Calculated properties

| Compound | Space group | Case | Method | Remark | Result |
|---|---|---|---|---|---|
| tetragonal PbSnTe2 | P4/mmm, #123 | - | GW (G0W0@HSE06) | - | computed bandgap energy 0.38 eV |
| cubic Ba2PdHfO6 | Fm-3m, #225 | hole transport | HSE06 + SOC | - | thermoelectric power (TEP) at 900 K with doping of 1e+18 per cubic centimetre 899 μV/K; thermoelectric power (TEP) at 900 K with doping of 1e+19 per cubic centimetre 701 μV/K; thermoelectric power (TEP) at 900 K with doping of 1e+20 per cubic centimetre 503 μV/K; thermoelectric power (TEP) at 900 K with doping of 1e+21 per cubic centimetre 306 μV/K |
| SrNi2IrGa4 | R-3m | 193Ir Mössbauer spectrum | r2SCAN | - | iridium quadrupole splitting Δ -0.57 mm/s; electric field gradient V_zz at Ir -3.71 ×10²¹ V/m²; asymmetry parameter of the electric field gradient at Ir 0.00 |
| orthorhombic PdPtCu2 | Cmmm, #65 | - | r2SCAN | - | asymmetry parameter of the electric field gradient at Pd 0.71; electric field gradient V_zz at Pt -1.92 ×10²¹ V/m²; asymmetry parameter of the electric field gradient at Pt 0.62 |
| hexagonal AgAuAl | P-6m2, #187 | Mössbauer hyperfine parameters of 197Au | r2SCAN | - | gold quadrupole splitting Δ 0.45 mm/s; electric field gradient V_zz at Au 4.24 ×10²¹ V/m²; asymmetry parameter of the electric field gradient at Au 0.00 |
| LiHgRhF6 | P-31c | - | r2SCAN | - | electric field gradient V_zz at Hg -4.93 ×10²¹ V/m²; asymmetry parameter of the electric field gradient at Hg 0.00 |
| Pt6InSb | P4/mmm | - | r2SCAN | - | absolute value of the nuclear quadrupole coupling constant of antimony 1.03 MHz; frequency of the uppermost Sb NQR line 0.309 MHz |
| Cr2C | P-3m1 | - | r2SCAN | The state that began with all its spins parallel has lost its moments, and lies 56 meV per spin above this order in r2SCAN, which is far less than parallel spins do in the model. So its spins don't follow the model, and none of these values can be relied on | θ_CW -1170 K |
| antimonene on HgI2 | - | - | r2SCAN+rVV10 | - | interface dipole potential step -0.079 eV |
| BaTi6O13 | P-1 | electrons | HSE06 + SOC | The electrons are so heavy that they may hop rather than move in bands, which the calculation assumes | maximum power factor divided by relaxation time at 600 K 13 ×10¹⁰ W/(m K² s); maximum power factor divided by relaxation time at 900 K 13 ×10¹⁰ W/(m K² s) |
| orthorhombic Tl2CrCl3F | Cmmm, #65 | - | r2SCAN+U+rVV10 | - | occupation n_6s per Tl atom 1.9; centre of gravity of the occupied Tl 6s states with respect to the top of the valence band -4.90 eV; occupation n_6p per Tl atom 0.6; centre of gravity of the occupied Tl 6p states with respect to the top of the valence band -4.52 eV; occupation n_3d per Cr atom 4.4; centre of gravity of the occupied Cr 3d states with respect to the top of the valence band -1.80 eV |
| rhombohedral LiTaF6 (lithium hexafluorotantalate) | R-3, #148 | substitutional Hf impurity at the Ta site (HfTa) | r2SCAN with HSE06 band edges | further charges may be stable | (0/−1) charge transition level above the VBM 3.98 eV; (0/−1) charge transition level below the CBM 4.64 eV |
| monoclinic FeIr2Ge4 | C2/m, #12 | - | r2SCAN | - | electric field gradient V_zz at Ir 14.6 ×10²¹ V/m²; asymmetry parameter of the electric field gradient at Ir 0.38; absolute value of the nuclear quadrupole coupling constant of iridium 288 MHz; frequency of the uppermost Ir NQR line 148 MHz |
| monoclinic V2O5 (vanadium pentoxide) | Cc, #9 | substitutional N impurity at the O site (N_O), site 4a at 0.33 0.5 0.32, in the growth that favours it most | r2SCAN with HSE06 band edges | - | formation energy in the +2 charge state with the Fermi level at the valence band maximum 0.36 eV |
| orthorhombic Rb3OsO5 | Cmcm, #63 | Mössbauer hyperfine parameters of 189Os | r2SCAN | - | Os quadrupole interaction eQV_zz -38.23 mm/s; electric field gradient V_zz at Os -53.7 ×10²¹ V/m²; asymmetry parameter of the electric field gradient at Os 0.58 |
| orthorhombic SrNH (strontium imide) | Pnma, #62 | H-site vacancy (VH) | r2SCAN with HSE06 band edges | - | emission linewidth at 300 K for electron capture by the 0 charge state 0.53 eV |